DFT results

alpha-Al2O3 (R-3c), Y on Al's site next to interstitial O, charge +1, spin 1/2, about C1 symmetry, nucleus: Al with 6 O at 1.77 to 1.96 Å, 1.79 Å from the atom with the most spin | r2SCAN on HSE06 geometries | aluminum-27 nuclear quadrupole coupling eQV_zz/h -9.65 MHz | N↑ − N↓ in the atom's Voronoi cell -0.004 electrons
2H-AlN, boron–magnesium defect pair (BAl–MgAl), charge +1, spin 1, about Cs symmetry, nucleus: Al with 4 N at 1.86 to 1.90 Å, 1.9 Å from the atom with the most spin, mean of 2 alike | r2SCAN on HSE06 geometries | aluminum-27 nuclear quadrupole coupling eQV_zz/h 3.67 MHz | N↑ − N↓ in the atom's Voronoi cell 0.001 electrons